DFT results

Task: estimate the hybrid DFT (HSE06) result for Se incorporated on the O sublattice in monoclinic ZrO2 (P21/c, No. 14) (3-coordinate O site, mean O–Zr bond length 2.09 Å, spin-only moments 1 μB (charge +1) and 0 μB (charge 0)) (remark: it has rearranged away from the named sites; one charge is never the lowest (negative U)).
Answer: mass-weighted lattice relaxation ΔQ between the +1 and 0 charge states 3.10 amu^½ Å and maximum displacement of any atom between the q = +1 and q = 0 geometries 0.27 Å

Task: estimate the HISS result for C on the Si site adjacent to F incorporated on the C sublattice in 4H-SiC (on h-site Si and k-site C, then h-site C and h-site Si after taking an electron, spin moment 1 μB for charge -2 and 0 μB for charge -3, metastable state at charge -3) (remark: one charge is never the lowest (negative U)).
Answer: mass-weighted lattice relaxation ΔQ between the -2 and -3 charge states 1.56 amu^½ Å and maximum displacement of any atom between the q = -2 and q = -3 geometries 0.28 Å